compound  system  method  remark  shortest O-O bond distance [Å]  longest O-O bond distance [Å]  perpendicular height above the outermost heavy atom of the adsorbate-free substrate [Å]
hydroxylated (0001) surface of α-Al2O3 with a bridging OH density of 15.3 nm⁻²  O atom (in C4H10AlO4; bonded to 2 O) of the adsorbed product of the step O-AlMe(OiPr)* + O3 → O-AlMe(OCMe2-OOOH)* (earlier: AlMe2(OiPr) monomer binds at O-H and loses Me as CH4), coverage 0.73 per nm²  r2SCAN+rVV10  the product may have lower forms  1.42  1.45  3.5
hydroxylated bixbyite In2O3(111) substrate with 3.4 × 10¹⁴ bridging OH groups/cm²  O atom (in C2H6InO3; bonded to 2 O) of the adsorbed product of the step O-InMe2* + O3 → O-InMe(CH2-OOOH)* (earlier: InMe3 binds at O-H and loses Me as CH4), coverage 0.56 per nm²  r2SCAN+rVV10  the product may have lower forms  1.44  1.46  0.4
α-cristobalite SiO2(101) with 4.9 Q³ silanols/nm²  O atom (in C6H15O6Si; bonded to 2 O) of the adsorbed product of the step O-Si(OEt)3* + O3 → O-Si(OEt)2(OCHMe-OOOH)* (earlier: Si(OEt)4 binds at O-H and loses OEt as EtOH), coverage 0.61 per nm²  r2SCAN+rVV10  the product may have lower forms  1.41  1.47  2.4